Simulation summary

crystal; symmetry; case; experiment; functional; remark; result
PtOF2; Pca21; sheet, 2 layers; -; GAM; -; electron effective mass m* 1.85 m_e
tetragonal V5S4; I4/m, #87; -; -; HSE06; -; theoretical VBM–CBM gap 0.00 eV
(100)-oriented tetragonal NaLiTe surface; P4/nmm, #129; 6.7 Å slab; -; r2SCAN; -; surface formation energy 0.45 J/m2
tetragonal ZrTiPd2Cu2Al2; P-4m2, #115; neutral Cu-on-Pd antisite defect (Cu(Pd)), periodic cell with 32 atoms; -; PBEsol; -; electronic density of states near the Fermi level (within about 0.4 eV) 0.419 states/eV per atom
triclinic Sr2Cd11C13N26; P-1, #2; near configuration; -; PBEsol; -; energy of the pair relative to the two isolated defects 0.028 eV
trigonal Mg3NbCo8; P3m1, #156; neutral Co-on-Mg antisite defect (Co(Mg)) (next to 12 Co, 3 Mg and 1 Nb), vs. pure elements, 36 atoms/cell; -; r²SCAN+rVV10; doubtful: it includes the strain energy of another functional's geometry; formation enthalpy 0.52 eV
InAuNiSn; C2/m; (010) surface, 10.3 Å film; -; r²SCAN+rVV10; -; electronic density of states near the Fermi level (within about 0.2 eV) 0.474 states/eV per atom
trigonal Hf3VAl2C2; P3m1, #156; neutral vanadium-site vacancy (v(V)), vs. pure elements, 32 atoms/cell; -; PBEsol; -; formation enthalpy 3.93 eV
monoclinic calcium orthovanadate (Ca3V2O8); C2/m, #12; substitutional Pt on the vanadium site (Pt(V)), substitution level 1/8; -; r2SCAN; -; "total spin magnetic moment of the cell 3 μB; largest local spin magnetic moment μ_spin 0.974 μB"
(10-10)-oriented hexagonal Nb2IrCo3 surface; P6_3/mmc, #194; 12.3 Å slab; -; r2SCAN; -; "average nearest-neighbor distance ⟨dNN⟩ 2.455 angstrom; film thickness t from the outermost nuclear positions 11.01 angstrom; shortest interatomic distance 2.201 angstrom"
trigonal Hf2CoCu3Al2; P3m1, #156; neutral Al interstitial (Al(i)), periodic cell with 32 atoms; -; HSE06; -; electronic density of states near the Fermi level (within about 0.4 eV) 0.289 states/eV per atom
tetragonal Cs2YbCl4; I4/mmm, #139; -; -; PET-OMat-S (machine-learned potential); -; formation energy per atom -2.08 eV atom⁻¹
(100)-oriented orthorhombic WAlO4 surface; Cmmm, #65; 15.9 Å slab; -; HSE06; doubtful: the k-mesh, or the interpolation on it, may be too coarse; electron work function 7.29 eV
(001)-oriented perovskite YGaO3 surface; -; 7.9 Å slab; -; r²SCAN+D3(BJ); -; surface formation energy 1.81 J/m2
(11-20)-oriented trigonal Ru4RhNi surface; P3m1, #156; 8.0 Å slab; -; r²SCAN+rVV10; -; electron work function 4.53 eV
(001)-oriented orthorhombic yttrium indium oxide surface; -; 5.5 Å slab; -; r²SCAN+D3(BJ); -; electron affinity (EA) 3.66 eV
Cu4ZnCdSi2S4Se4; P1; -; -; PET-MAD-S 1.6+D3(BJ) (machine-learned potential); -; bulk modulus B0 75 GPa
orthorhombic ordered Ta0.25Nb0.75S2; Immm, #71; -; -; PET-OMAD-S (machine-learned potential); doubtful: the cell is unstable against strain in DFT; "modulus of rigidity (Hill average) 46.36 GPa; Hill-averaged Young's modulus 122.3 GPa; Hill-averaged Poisson ratio 0.319; longitudinal wave speed cL in a polycrystal 5.874 km s⁻¹; transverse sound velocity vt of the polycrystalline aggregate 3.027 km s⁻¹; elastic Debye temperature θD 374.4 K"
8H-silicon carbide; -; substitutional Nb on the Si site (Nb(Si)) (site 2 of 4), Nb doping level: 4.17%; undoped SiC (8H, P63mc): band gap 2.86 eV (indirect, exciton gap); r2SCAN; -; "theoretical width of the largest electronic gap close to EF 1.881 eV; theoretical highest occupied to lowest unoccupied eigenvalue gap 0.000 eV"
FeN4; P-1; C substituting for N (3-fold site), 1 in 28; -; r2SCAN; -; "lattice parameter along the a axis 2.932 angstrom; lattice parameter b 3.758 angstrom; c lattice constant 3.809 angstrom; average bond length at the dopant site (2 nearest neighbors) 1.346 angstrom; relative change in volume per atom 0.546 %"
monoclinic MgPb5Cu4In4; C2/m, #12; -; -; r2SCAN; doubtful: it includes the strain energy of another functional's geometry; mixing energy relative to Mg3Cu2In2 and Pb3Cu2In2 in the Cmmm structure -12.75 meV/atom
tetragonal NbW; P4/nmm, #129; -; -; r2SCAN; -; "lattice parameter along the a axis 4.550 angstrom; c lattice constant 6.480 angstrom; density ρ 13.70 g/cm3; average nearest-neighbor distance ⟨dNN⟩ 2.779 angstrom; shortest interatomic distance 2.765 angstrom"
triclinic TlCr5Se8; P-1, #2; substitutional Ni on the Cr site (Ni(Cr)) (site 1 of 3), substitution level 1/10; -; HSE06; -; "theoretical width of the largest electronic gap close to EF 0.271 eV; theoretical highest occupied to lowest unoccupied eigenvalue gap 0.225 eV; total spin magnetic moment of the cell 28 μB; largest local spin magnetic moment μ_spin 3.184 μB"
monoclinic Ag4Si2SeSTe4; Cm, #8; -; -; r2SCAN; -; mean atomic volume 27.6 Å3/atom